## Hg7Br4 (space group C2/m)
r²SCAN+D4 results
electron density-of-states effective mass: 0.59 m₀
smallest splitting between the lowest and next conduction bands near the conduction band minimum: 0.89 eV
electron effective mass in the lightest direction: 0.11 m₀
heaviest principal electron mass: 1.51 m₀
CB to CB+1 separation ΔE at the CBM k-point: 1.20 eV
valence-band DOS effective mass: 0.69 m₀